Calculated properties

| formula | symmetry | functional | near-Fermi-level density of states (DOS, window half-width ≈ 0.4 eV) [states/eV per atom] |
|---|---|---|---|
| NiCu3 | R-3m, No. 166 | vdW-DF-cx | 0.642 |